Simulation summary

compound, symmetry, system, functional, remark, result
"germanium-doped rocksalt GaN, dopant site fraction 6.25%, compensating cation-vacancy site fraction 2.08%", -, "zero pressure, one Ga44Ge3N48 SQS", r2SCAN+rVV10, -, volume per cation site 18.61 Å³
monoclinic HfO2, -, "C interstitial defect (C(i)), global-minimum configuration found for each charge state", r²SCAN, not checked against measurements, "lowest principal value of the elastic dipole (positive if it expands the crystal) (charge +4, Fermi level at the valence band top) -7.9 eV; middle principal value of the elastic dipole (positive if it expands the crystal) (charge +4, Fermi level at the valence band top) 4.5 eV; highest principal value of the elastic dipole (positive if it expands the crystal) (charge +4, Fermi level at the valence band top) 22.5 eV"
orthorhombic TiSi2, Fddd, "freestanding 1.7-nm-thick (001)-oriented thin film, a < b < c setting, 8 atomic layers thick, ordered O adlayer on the top surface at 5.1 atoms/nm², T = 300 K, transport along [100]", PBEsol on rescaled r2SCAN geometries, not checked against measurements, ballistic conductance per width 11.1 G₀/nm; ballistic conductance per cross-sectional area 0.504 ×10¹⁵ S/m²; ratio to the bulk's ballistic conductance per area 0.750; ratio to the bulk's conductivity (at the same constant relaxation time) 0.499; ratio to the clean film's ballistic conductance (along the same crystal direction) 0.977
clean Ge(001)-2x1 with its in-plane lattice constant changed by +1.5%, -, "reaction PH3(g) → PH2* + H* (dissociative adsorption) at the two atoms of one dimer (bare Ge and bare Ge), 2.64 nm² supercell", RPBE//r2SCAN+rVV10, r2SCAN+rVV10 missed its lab check on barriers, activation barrier (from the adsorbed state) 0.84 eV; transition-state energy (relative to the separated reactants) 0.43 eV; reverse barrier 1.29 eV
gas-phase dissociative electron attachment e⁻ + EtCOOH → C2H5 + HOCO⁻, -, parent molecule: propionic acid, r2SCAN-D4//ωB97X-D3(BJ), not checked against measurements, thermochemical threshold energy at 0 K 2.42 eV
non-crystalline silicon oxycarbide containing 9 atom % C but no H (simulation cell Si42C10O64), -, "one N2 molecule, solute at rest in its lowest-energy site in one amorphous cell, centred 3.45 Å from the nearest atom of the solute-free host, minimum solute–host separation r(N–O) = 3.27 Å", r2SCAN+rVV10, "the glass is a bond-switching model; for the intact gas, which may also react with the glass", Bader charge of the molecule 0.00 e; bond length in the molecule 1.112 Å; largest displacement of an atom of the glass 0.01 Å; strain energy of the glass 0.00 eV
"SiMe3(NMe2) adsorbed on 4H-SiC(0001), with one H on each top Si atom", -, "intact molecule, surface coverage 1.02 nm^-2", r2SCAN+rVV10, not checked against measurements, adsorption energy (negative if bound) -0.41 eV
CHOH* → CH* + OH* on Ru(10-11), -, -, harmonic transition-state theory on r2SCAN+rVV10//rev-vdW-DF2, the same calculation in rev-vdW-DF2 missed its lab check on barriers, "log10 of the forward rate constant in s⁻¹ (200 °C) 10.7; log10 of the forward rate constant in s⁻¹ (300 °C) 11.1; log10 of the forward rate constant in s⁻¹ (400 °C) 11.4; log10 of the backward rate constant in s⁻¹ (300 °C, per site at unit coverages) -6.6"
amorphous InGaZnO4 quenched at 270 K/ps, -, "Ga atom (bonded to 5 O at 1.83 to 2.09 Å), pristine, quenched model 3", HSE06 on r2SCAN geometries, such values missed their lab check; a learned potential made the glass, quadrupole coupling C_Q of ⁷¹Ga -18.5 MHz
BN, F-43m, Be on B's site, r²SCAN, -, Bader charge of the Be atom (defect charge -1) 1.70 e
"OsO4-adsorbed hydroxylated α-Al2O3 (0001) surface, 15.3 bridging OH groups/nm²", -, "intact molecule, surface coverage 0.73 nm^-2", r2SCAN+rVV10, -, deformation energy of the surface 0.11 eV; deformation energy of the adsorbate 0.20 eV; interaction energy of the deformed adsorbate and surface -1.01 eV; nonlocal dispersion term of the adsorption energy -0.31 eV; zero-point energy change on adsorption 0.03 eV; highest harmonic wavenumber of the adsorbate 1007 cm-1
SiCl2 on the bare RuAl(110) surface, -, "intact molecule, surface coverage 1.00 nm^-2", vdW-DF2, "the same calculation in r2SCAN+rVV10 missed its lab check; at best metastable, as a reacted form is lower in r2SCAN+rVV10", adsorption energy (negative if bound) -2.30 eV
gas-phase dissociation GeF4(NCMe) → GeF3(NCMe) + F, -, NCMe: acetonitrile, B2GP-PLYP-D3(BJ)//ωB97X-D3(BJ), not checked against measurements, bond dissociation energy at 0 K 5.27 eV
amorphous In-Ga-Zn-O (In:Ga:Zn = 3:1:1), -, "In atom (neighbours O at 2.06, 2.17, 2.20 and 2.44 Å; H at 1.75 Å; nearest metal Zn at 3.07 Å; 1.75 Å from the defect) at an O vacancy holding two H (charge 0; as two H on metals; the missing O was bonded to 1 In and 3 Zn; nearest metals Zn at 1.9 Å, Zn at 2.1 Å, In at 2.1 Å, Zn at 2.8 Å and Zn at 3.3 Å)", LAK on r2SCAN geometries, "such values missed their lab check, which had only other elements; a learned potential made the glass", quadrupole coupling C_Q of ¹¹⁵In -348 MHz; field-gradient asymmetry η 0.30
aqueous [Pb(H2O)5]²⁺, -, "square pyramidal, singlet", ωB97M-V/SMD//B3LYP-D4 with 12 explicit outer waters, -, total intrinsic atomic orbital charge on the outer waters 0.47 e
Mg on Hf's site in a stack of monoclinic HfO2(010) between TiN(001) electrodes, -, "3.2 Å from the electrode's outer plane at interface 1, in the monoclinic HfO2, at a site bonded to 7 O, 9.4×10¹³ per cm²", LAK, one site in one model, number of Bader electrons that the electrode gains from the defect -0.92; Bader charge of the Mg atom 1.77 e
polar orthorhombic (Pca21) HfO2 with Gd on 6.25% of the cation sites and compensating vacancies on 1.56% of the O sites, -, "(001) film at +1% biaxial strain, one quasi-random Hf30Gd2O63 cell", r2SCAN+rVV10, not checked against measurements, mean static permittivity (at fixed strain) 22.2; static permittivity normal to the film (at fixed strain) 23.1; mean optical permittivity 4.68; static permittivity along the long axis a (at fixed strain) 19.5; static permittivity along b (at fixed strain) 24.0; static permittivity along the polar axis c (at fixed strain) 23.1
the reaction CH3CH(CH3)CH3* → CH3CH(CH2)CH3* + H* on Al/Sc-terminated Al3Sc(111), -, -, r2SCAN+rVV10//rev-vdW-DF2, the same calculation in rev-vdW-DF2 missed its lab check, activation barrier from the adsorbed reactant 1.36 eV; energy of the transition state relative to the gas-phase reactant 0.93 eV
"a-Si2N2O with NH2, OH and NH surface densities of 1.7, 3.4 and 3.4 nm⁻²", -, "reaction O-H* + HfCp(NMe2)3 → O-Hf(NMe2)3* + CpH (HfCp(NMe2)3 = (cyclopentadienyl)tris(dimethylamido)hafnium), surface cell area 1.18 nm²", ωB97M-V//r2SCAN+rVV10, not checked against measurements; its edge-sharing tetrahedra may be unusually reactive; one patch of a glass that a learned potential made; the gaseous product is hardly bound there; the slab has a lower form, reaction energy (from the separated reactants to the adsorbed products) -0.56 eV
α-cristobalite SiO2(101) surface with 4.9 single silanol groups per nm², -, "C atom (in a molecule with no bond to the surface; bonded to 3 H and C; one of 3 alike) of intact adsorbed (3-aminopropyl)triethoxysilane, areal coverage of 0.61 per square nanometer", r2SCAN on r2SCAN+rVV10 geometries, -, "Bader charge of C (ground state) -0.01 e; Bader charge of C (with the core hole, counting its charge) -1.12 e; adsorbate's gain of Bader electrons with the core hole (which overstates the charge transfer) 0.04; range of the initial-state C 1s shifts over the like atoms (highest less lowest) 0.42 eV"
reaction Al(dmap)(CH3)* → Al(CH3)* + dmap* on Al/Ni-terminated NiAl(110), -, dmap: 1-dimethylamino-2-propoxide, RPBE//rev-vdW-DF2, this method puts whole depositions too far uphill, reaction energy (each species adsorbed separately) 0.86 eV
CH2C(C)O/Rh(111), -, -, RPBE//rev-vdW-DF2, the same calculation in rev-vdW-DF2 missed its lab check, "formation energy (against CH4(g), H2O(g) and H2(g)) 5.17 eV"
"monoclinic HfO2 of space group P21/c doped with Gd (6.25% of cation sites) and Sc (6.25% of cation sites), compensated by vacancies on 3.12% of O sites", -, "zero pressure, one Hf28Gd2Sc2O62 SQS", r2SCAN+rVV10, not checked against measurements, energy relative to the polar Pca21 phase -31.0 meV per formula unit
zircon-type HfSiO4, -, "H–vacancy defect pair (H(i)–V(O)), charge state -1, C1 symmetry", r²SCAN, -, bond length H-Hf (the shortest at the defect) 1.919 Å; net spin moment 0 μB